First-principles data

TiTe5 in Cmcm / r²SCAN+rVV10 / layer thickness between outermost nuclei 5.05 Å / layer spacing in the crystal 7.21 Å / shortest contact between layers 4.22 Å
ErAgP2Se6 in P-31c, trigonal / r²SCAN+rVV10 / layer thickness between outermost nuclei 3.57 Å / layer strain when freed 0.0 % / layer spacing in the crystal 6.74 Å / shortest contact between layers 3.85 Å